one S atom on free-standing monolayer h-BN with a divacancy was studied in rev-vdW-DF2 on r2SCAN+rVV10 geometries (remark: barely checked against measurements), where its binding energy (at its deepest site, against the free atom, positive if bound) equals 6.39 eV and its energy relative to an adatom on the pristine sheet (at its deepest site) equals -5.42 eV.